First-principles data

compound	space group	method	result
UNp2O6	Immm	DFT-r2SCAN	electron effective mass 6.40 electron masses
YCuIn2	I4/mmm	DFT-r2SCAN	interband ε2 (3 eV) 12; interband ε2 (5 eV) 7.5